Calculated properties

- ScNbGa (P4/nmm): DFT-HSE06 density of states within about 0.2 eV of the Fermi level 0.307 states/eV per atom